DFT results

With PBE, we obtain for W2MoGeSi5 in Cm (-1% uniaxial strain along [010]) (remark: doubtful) a mean density of states in a window of roughly ±0.2 eV centred on EF of 0.106 states/eV per atom.

With LDA, we obtain for monoclinic Zr2CoCu in #6 a mean density of states in a window of roughly ±0.2 eV centred on EF of 0.901 states/eV per atom and a ⟨vF⟩ of 2.320 10⁵ m/s.

Calculations on rhombohedral CaHgBr3 in #161 with PBE+D3(BJ) yield a mean density of states in a window of roughly ±0.2 eV centred on EF of 0.467 states/eV per atom.

Calculations on A15 V3Pt ((110) plane strained biaxially by +3%) with PBEsol yield a mean density of states in a window of roughly ±0.2 eV centred on EF of 1.420 states/eV per atom.

Calculations on orthorhombic LaGaTe2H2 in #25 with PBEsol yield a mean density of states in a window of roughly ±0.2 eV centred on EF of 0.223 states/eV per atom.

With PBE, we obtain for hexagonal molybdenum phosphide ((10-10) plane strained biaxially by -2%) a mean density of states in a window of roughly ±0.2 eV centred on EF of 0.413 states/eV per atom, a ⟨vF⟩ of 5.940 10⁵ m/s, an E(ε) − E(0) of 17.56 meV/atom and a mean in-plane stress (negative in compression) of -9.601 GPa.

Experimentally, V (Im-3m) has a shear modulus of 46.4 GPa, a Young's modulus of 128 GPa (bcc, 298 K), a C11 of 229 GPa (single crystal, 300 K) and a C12 of 119 GPa (cubic, single crystal, 293 K). Calculations on bcc vanadium with PBEsol yield a mean density of states in a window of roughly ±0.2 eV centred on EF of 1.709 states/eV per atom, a ⟨vF⟩ of 4.094 10⁵ m/s, a polycrystalline shear modulus in the Voigt-Reuss-Hill approximation of 34.24 GPa, a VRH-averaged elastic modulus E of 97.11 GPa, an elastic stiffness coefficient c11 of 293.9 GPa and an elastic stiffness coefficient c12 of 150.2 GPa.

With PW91, we obtain for trigonal Ru2Pt in #164 (at the lattice parameters of Ru2Co) a mean density of states in a window of roughly ±0.2 eV centred on EF of 0.914 states/eV per atom and a ⟨vF⟩ of 5.699 10⁵ m/s.

With r2SCAN, we obtain for hexagonal ZrNiAl in #189 a mean density of states in a window of roughly ±0.2 eV centred on EF of 0.458 states/eV per atom.

With revPBE, we obtain for tetragonal ReCu in #123 a mean density of states in a window of roughly ±0.2 eV centred on EF of 0.616 states/eV per atom and a ⟨vF⟩ of 5.362 10⁵ m/s.

With PBE+D3(BJ), we obtain for rocksalt lanthanum monosulfide a mean density of states in a window of roughly ±0.2 eV centred on EF of 0.558 states/eV per atom, a ⟨vF⟩ of 7.084 10⁵ m/s, a polycrystalline shear modulus in the Voigt-Reuss-Hill approximation of 42.82 GPa, a VRH-averaged elastic modulus E of 110.5 GPa, an elastic stiffness coefficient c11 of 220.5 GPa and an elastic stiffness coefficient c12 of 21.45 GPa.

With PBEsol, we obtain for orthorhombic Ti4CN3 in #65 ((100) plane strained biaxially by +1%) a mean density of states in a window of roughly ±0.2 eV centred on EF of 0.365 states/eV per atom, an E(ε) − E(0) of 3.522 meV/atom and a mean in-plane stress (negative in compression) of 6.072 GPa.